{"formula": "amorphous InGaZnO4", "case": "O atom (bonded to 1 In and 3 Zn; 3.01 Å from the defect) at an O vacancy holding two H (charge +2; as one H on metal and a hydroxyl; the missing O was bonded to 3 In and 1 Ga; nearest metals In at 2.1 Å, In at 2.2 Å, Ga at 2.3 Å, In at 2.4 Å and Ga at 3.4 Å)", "xc": "LAK on r2SCAN geometries", "remark": "such values missed their lab check; a learned potential made the glass", "nuclear quadrupole coupling constant C_Q of ¹⁷O [MHz]": 0.96}
{"formula": "amorphous oxide with a metal composition of In:Ga:Zn = 1:3:2", "case": "O atom (bonded to 3 Ga; to 2 Ga and 1 Zn without the defect; 1.64 Å from the defect) at an O vacancy (charge +2; the missing O was bonded to 3 Ga; nearest metals Ga at 1.7 Å, Ga at 1.9 Å, Zn at 3.1 Å, Zn at 3.3 Å and Ga at 3.4 Å)", "xc": "r²SCAN", "remark": "such values missed their lab check; a learned potential made the glass; includes a lasting rearrangement of the glass", "nuclear quadrupole coupling constant C_Q of ¹⁷O [MHz]": 6.16, "asymmetry parameter of the nuclear quadrupole interaction": 0.31}
{"formula": "amorphous oxide with a metal composition of In:Ga:Zn = 4:1:1", "case": "O atom (bonded to 3 In and 1 Zn; 3.05 Å from the defect) at interstitial H (charge -1; as a hydroxyl; nearest metals In at 2.4 Å, Zn at 2.5 Å, In at 2.5 Å, In at 2.8 Å and In at 2.9 Å)", "xc": "LAK on r2SCAN geometries", "remark": "such values missed their lab check; a learned potential made the glass; metals trap two of the electrons, and in HSE06 such forms are almost never as stable as charge +1; includes a lasting rearrangement of the glass", "nuclear quadrupole coupling constant C_Q of ¹⁷O [MHz]": 1.25}
{"formula": "amorphous In-Zn mixed oxide with a molar In-to-Zn ratio of 5:1", "case": "O atom (bonded to 4 In at 2.14 to 2.28 Å), pristine, quenched model 2", "xc": "r2SCAN with semicore states", "remark": "such values missed their lab check; a learned potential made the glass", "nuclear quadrupole coupling constant C_Q of ¹⁷O [MHz]": -2.81}
{"formula": "amorphous In2O3", "case": "O atom (bonded to 4 In; to 3 In without the defect; 3.79 Å from the defect) at interstitial H (charge -1; as a hydroxyl; nearest metals In at 2.6 Å, In at 2.7 Å, In at 2.8 Å, In at 2.9 Å and In at 2.9 Å)", "xc": "r²SCAN", "remark": "such values missed their lab check; a learned potential made the glass; it may ionize in a larger cell; metals trap two of the electrons, and in HSE06 such forms are almost never as stable as charge +1; includes a lasting rearrangement of the glass", "nuclear quadrupole coupling constant C_Q of ¹⁷O [MHz]": -1.48, "asymmetry parameter of the nuclear quadrupole interaction": 0.70}
{"formula": "amorphous oxide with a metal composition of In:Ga:Zn = 1:1:4", "case": "O atom (bonded to 1 In and 3 Zn at 1.94 to 2.13 Å), pristine, quenched model 4", "xc": "r2SCAN with semicore states", "remark": "such values missed their lab check; a learned potential made the glass", "nuclear quadrupole coupling constant C_Q of ¹⁷O [MHz]": -3.25}
{"formula": "amorphous oxide with a metal composition of In:Ga:Zn = 1:2:1", "case": "O atom (bonded to 2 In and 2 Ga; 3.22 Å from the defect) at interstitial H (charge -1; as a hydroxyl; nearest metals Ga at 2.4 Å, In at 2.5 Å, Ga at 2.8 Å, Ga at 2.9 Å and In at 3.0 Å)", "xc": "LAK on r2SCAN geometries", "remark": "such values missed their lab check; a learned potential made the glass; it may ionize in a larger cell; metals trap two of the electrons, and in HSE06 such forms are almost never as stable as charge +1; includes a lasting rearrangement of the glass", "nuclear quadrupole coupling constant C_Q of ¹⁷O [MHz]": -2.21}
{"formula": "amorphous oxide with a metal composition of In:Ga:Zn = 1:4:1", "case": "O atom (bonded to 2 Ga and 2 Zn at 1.89 to 2.33 Å), pristine, quenched model 2", "xc": "r²SCAN", "remark": "such values missed their lab check; a learned potential made the glass", "nuclear quadrupole coupling constant C_Q of ¹⁷O [MHz]": -3.64, "asymmetry parameter of the nuclear quadrupole interaction": 0.81}